DFT results

crystal, space group, case, functional, result
orthorhombic ordered ScSe0.75S0.25, "Cmmm, #65", -, SG4, density of states within about 0.4 eV of the Fermi level 0.518 states/eV per atom
Sr4Ti4O11, Pmm2, "neutral O vacancy (site 5 of 5), 38-atom cell", optB88-vdW, density of states within about 0.4 eV of the Fermi level 0.348 states/eV per atom; spin polarisation near the Fermi level 8.56 %; largest spin moment on one atom 0.344 μB
rhombohedral Sc2BiS, "R-3m, #166", "Bi-site As, substituted fraction x = 1/7", DFT (PBEsol), density of states within about 0.4 eV of the Fermi level 0.522 states/eV per atom
tetragonal Sn2GeC, "P-4m2, #115", -, WC, density of states within about 0.4 eV of the Fermi level 0.191 states/eV per atom